First-principles data

With r2SCAN, we obtain for SrNiAg in P2₁/m, no. 11 (remark: the magnetic order is undecided) a largest atom-resolved magnetic moment of 0.76 Bohr magnetons, a magnetization of 0.10 T, an absolute value of the spin polarization at EF of 22 % and an energy change from FM to the most stable non-FM ordering of 0.0 meV per magnetic atom.
Calculations on BaSrTiF₆ in P2₁, no. 4 with r2SCAN+U yield a largest atom-resolved magnetic moment of 1.38 Bohr magnetons, a magnetization of 0.00 T and an energy change from FM to the most stable non-FM ordering of -6 meV per magnetic atom.
Calculations on NiIrCl5 in C2/m with r2SCAN+U+rVV10 yield a largest atom-resolved magnetic moment of 1.65 Bohr magnetons, a magnetization of 0.00 T and an energy change from FM to the most stable non-FM ordering of -1 meV per magnetic atom.
With r2SCAN+U+rVV10, we obtain for FeSnSe2O6 in P21/c a largest atom-resolved magnetic moment of 3.40 Bohr magnetons, a magnetization of 0.00 T and an energy change from FM to the most stable non-FM ordering of -16 meV per magnetic atom.
Calculations on CuHfSnO5 in Cmc21 with r2SCAN+rVV10 yield a largest atom-resolved magnetic moment of 0.65 Bohr magnetons, a magnetization of 0.00 T and an energy change from FM to the most stable non-FM ordering of -13 meV per magnetic atom.
Calculations on Cu₃O₄ in Fm3̄m, no. 225 with r2SCAN yield a largest atom-resolved magnetic moment of 0.20 Bohr magnetons, a magnetization of 0.13 T, an absolute value of the spin polarization at EF of 65 % and an energy change from FM to the most stable non-FM ordering of 5 meV per magnetic atom.
With r2SCAN+rVV10, we obtain for Co₃TiS₅ in P3̄m1, no. 164 (remark: the magnetic order is undecided) a largest atom-resolved magnetic moment of 1.96 Bohr magnetons, a magnetization of 0.01 T and an absolute value of the spin polarization at EF of 10 %.
With r2SCAN, we obtain for Y₃B in I4/mmm, no. 139 (remark: the magnetic order is undecided) a largest atom-resolved magnetic moment of 0.11 Bohr magnetons, a magnetization of 0.04 T and an absolute value of the spin polarization at EF of 31 %.
With r2SCAN+rVV10, we obtain for Zn₃NiTe₅ in Cmcm, no. 63 (remark: the magnetic order is undecided) a largest atom-resolved magnetic moment of 0.50 Bohr magnetons, a magnetization of 0.02 T, an absolute value of the spin polarization at EF of 66 % and an energy change from FM to the most stable non-FM ordering of 1 meV per magnetic atom.
Calculations on Ba₂Ni₃Ir₅ in Pmc2₁, no. 26 with r2SCAN (remark: the magnetic order is undecided) yield a largest atom-resolved magnetic moment of 0.56 Bohr magnetons, a magnetization of 0.06 T and an absolute value of the spin polarization at EF of 12 %.
With r2SCAN+rVV10, we obtain for Cu₂SiSeO₆ in Immm, no. 71 a largest atom-resolved magnetic moment of 0.27 Bohr magnetons, a magnetization of 0.00 T, an absolute value of the spin polarization at EF of 0.00 % and an energy change from FM to the most stable non-FM ordering of -13 meV per magnetic atom.
Calculations on Nd₂NiPtO₆ in P2₁/c, no. 14 with r2SCAN (remark: 4f moments left out) yield a largest atom-resolved magnetic moment of 1.58 Bohr magnetons, a magnetization of 0.00 T and an energy change from FM to the most stable non-FM ordering of -2 meV per magnetic atom.